r2SCAN run on PZT 75/25 (space group I4mm) finished: cell volume per atom = 14.2 Å³/atom
HSE06 run on AlPS4 (space group I-4) finished: magnetic moment per atom = 0.00 μB per atom
HSE06 run on Ca2YAl3Hf2O12 (space group I41/acd) finished: theoretical band gap = 6.45 eV
r2SCAN run on OsIr (space group P-3m1) finished: modulus of rigidity (G) = 206 GPa, E = 526 GPa
r²SCAN+U+rVV10 run on RbBa16V7I48 (space group P-1) finished: modulus of rigidity (G) = 9 GPa, E = 23 GPa
r2SCAN run on RbScO2 (space group I-42d) finished: magnetic moment per atom = 0.00 μB per atom
r2SCAN run on MnIr3PtGa3 (space group I41/amd) finished: modulus of rigidity (G) = 79 GPa, E = 211 GPa
r2SCAN run on Li2MgHf2N4 (space group P63/mmc) finished: magnetic moment per atom = 0.00 μB per atom
r²SCAN+rVV10 run on AlSi7C7N (space group Pmn21) finished: cell volume per atom = 10.3 Å³/atom
r2SCAN run on Ca2TaSbO7 (space group C2/m) finished: incompressibility = 165 GPa
r²SCAN+rVV10 run on ReN2H (space group Pmn21) finished: incompressibility = 164 GPa
r2SCAN run on TlIn18Sb5S36 (space group Pm), (111)-oriented surface (remark: perhaps lowered by a distortion) finished: surface energy σ = 0.26 J/m2